The point defect Y_{Mg} in MgZnSe2 (space group P-4m2, #115) (chemically ordered alloy) was studied in DD-RSH-CAM (remark: a charge may not be stable; the carriers may be the host's own; this method missed its lab check), where its transition level (+1/-1) above E_v equals 3.69 eV and its transition level (+1/-1) below E_c equals 0.06 eV. Within PBEsol ΔSCF on r2SCAN+rVV10 geometries, a Cl atom (bonded to Si; one of 4 alike) of intact adsorbed Si2Cl6 on Al(111) (clean surface) (areal coverage of 0.91 per square nanometer) (remark: not checked against measurements; partly dissociated, with a bond stretched by over 18%; at best metastable, as a reacted form is lower; a charge-transfer final state, so the main line may lie higher) is found to have a Cl 2p3/2 binding energy shift relative to Cl bonded to Si in gas-phase Si2Cl6 (work function of the adsorbate-free surface added) of -2.43 eV. The Al_{Ge}–Ga_{Ge} pair in argutite (GeO2) (ground-state structure at each charge state q) was studied in HSE06 (remark: the supercell may bias an open shell's anisotropy; not checked against measurements), where its linear strain dependence of the formation energy under in-plane biaxial tension on (001), defect charge -1, Fermi level pinned at the valence band edge equals -54 meV/% and its strain derivative of the defect formation energy under uniaxial tension along [100], charge state -1, Fermi level at the VBM equals -15 meV/%. the aqueous reaction in which HF breaks the Ge-Ge bond of the Ge model cluster Ge(GeH3)(OH)2-GeH3 (2 additional explicit water molecules, 1 M etchant, direct pathway without adduct formation) was studied in B3LYP-D4/C-PCM (remark: this method missed its lab check; ωB97M-V's barriers for Ge and SiGe are far above those from measured etch rates), where its ΔG(lower → upper point) at T = 25 °C using the barrier-determining pair from ωB97M-V equals 151.5 kJ/mol.